Computed values

an extra O atom in amorphous Ta50Si20N30, in one cell, at the highest saddle of the easiest endless path, with nearby atoms Ta 2.02, Ta 2.17, Ta 2.27 Å away, without zero-point energy by r²SCAN (remark: not checked against measurements; for H in metallic glasses such barriers are mostly above the measured ones; a learned potential made the glass) -> activation energy of permeability (per atom, from triplet-state O2 gas) -1.43 eV
an extra N atom in amorphous Ta2N, in one cell, at the highest saddle of the easiest endless path, with nearby atoms Ta 2.00, Ta 2.03, Ta 2.18, Ta 2.22, Ta 2.54 Å away, without zero-point energy by RPBE on rescaled r2SCAN geometries (remark: not checked against measurements; exchange with the host's own atoms wasn't searched, and may be easier; for H in metallic glasses such barriers are mostly above the measured ones; a learned potential made the glass) -> energy barrier to permeation per permeating atom measured from gas-phase N2 -0.16 eV, diffusion activation energy 1.79 eV
an extra F atom in amorphous WSi2, mean over cells, without zero-point energy by RPBE on rescaled r2SCAN geometries (remark: not checked against measurements; a cell of the glass isn't fully settled; an unconverged hop may be higher; for H in metallic glasses such barriers are mostly above the measured ones; a learned potential made the glass) -> energy barrier to permeation per permeating atom measured from gas-phase F2 0.06 eV
an extra O atom in amorphous Ir45Ta55, in one cell, at the highest saddle of the easiest endless path, with nearby atoms Ta 1.98, Ir 2.00, Ta 2.07, Ta 2.41 Å away, without zero-point energy by r²SCAN (remark: not checked against measurements; for H in metallic glasses such barriers are mostly above the measured ones; a learned potential made the glass) -> activation energy of permeability (per atom, from triplet-state O2 gas) -1.58 eV, diffusion activation energy 1.88 eV